Computed values

Compound, Space group, Theory, Remark, Energy of mixing from In3GaAl4Sb8 and In3GaAl4As8 in the Pm structure [meV/atom]
In3GaAl4SbAs7, Pm, r²SCAN50, doubtful: it includes the strain energy of another functional's geometry, 28.03